Compound & Space group & System & Functional & Remark & Change in total supercell magnetisation on introducing a vacancy [μB] \\
\hline
Sr4Ag3As4 & P63/mmc & neutral Sr vacancy & r²SCAN & - & 0.00 \\
cubic BaSrPdTiO6 & No. 216 & neutral O vacancy defect (Vac_O) & r²SCAN & - & 0.00 \\
YGaSe2 & R-3m & neutral Se vacancy & r2SCAN+rVV10 & - & 0.00 \\
orthorhombic NaLiSr4BiAsTe2 & No. 59 & neutral Te vacancy defect (Vac_Te) & r2SCAN+rVV10 & - & 0.00 \\
rhombohedral silicon carbide (SiC) & No. 166 & neutral Si vacancy defect (Vac_Si) & r²SCAN & - & 1.33 \\
Cd6Te5S & P-421m & neutral Cd vacancy & r2SCAN+rVV10 & - & 0.00 \\
tetragonal Y3Si6N11 & No. 100 & neutral N vacancy defect (Vac_N) & r²SCAN & - & 1 \\
BaPd2Se3 & P41212 & neutral Se vacancy & r²SCAN & - & 0.00 \\
hexagonal BaGa(BO3)F2 & No. 176 & neutral Ga vacancy defect (Vac_Ga) & r²SCAN & - & 3 \\
K3BiPa2O9 & Cmmm & neutral O vacancy & r²SCAN & - & 0.00 \\
rhombohedral thallium indium diselenide (TlInSe2) & No. 166 & neutral In vacancy defect (Vac_In) & r²SCAN & - & 0.00 \\
orthorhombic CsCu2VTe4 & No. 40 & neutral Cu vacancy defect (Va_Cu) & r²SCAN & - & 0.00 \\
triclinic V2Si4O13 & No. 1 & neutral O vacancy defect (Va_O) & r²SCAN & - & 2 \\
hexagonal Sc4AlN3 & No. 194 & neutral Al vacancy defect (Vac_Al) & r²SCAN & - & 0.00 \\
triclinic TiSn3Ge4O12 & No. 2 & neutral Ti vacancy defect (Vac_Ti) & r²SCAN & - & 0.00 \\
Eu2HoTaO6 & P21/c & neutral O vacancy & r²SCAN & 4f moments left out & 0.00 \\
trigonal NaAg2Te2 & No. 164 & neutral Na vacancy defect (Vac_Na) & r²SCAN & - & 0.00 \\
Ag7Nb8O24 & R3 & neutral O vacancy & r²SCAN & - & 0.00 \\
Tl12Ru12O41 & Imm2 & neutral O vacancy & r²SCAN & - & -0.17 \\
rhombohedral copper scandium oxide & - & neutral O vacancy defect (Vac_O) & r²SCAN & - & 0.00 \\
SrPbS2 & R-3m & neutral Pb vacancy & r2SCAN+rVV10 & - & 0.00 \\
hexagonal Hf2Al & No. 194 & neutral Hf vacancy defect (Vac_Hf) & r²SCAN & - & 0.00 \\
perovskite LaNiO3 & No. 167 & neutral O vacancy defect (Vac_O) & r²SCAN & - & 2 \\
cubic Cd2Ir2O7 & No. 227 & neutral O vacancy defect (Vac_O) & r²SCAN & - & -1.04 \\